{"formula": "Si2CN4", "sg": "No. 41", "case": "C-site Ba", "xc": "r²SCAN", "remark": "this charge state isn't settled", "distance from the Ba atom to its nearest neighbour, N (charge +1) [Å]": 2.59, "displacement of the Ba atom from the lattice site (charge +1) [Å]": 2.10, "distance from the Ba atom to its nearest neighbour, N (charge -1) [Å]": 2.49, "displacement of the Ba atom from the lattice site (charge -1) [Å]": 1.89, "distance from the Ba atom to its nearest neighbour, N (charge -2) [Å]": 2.29, "displacement of the Ba atom from the lattice site (charge -2) [Å]": 1.73}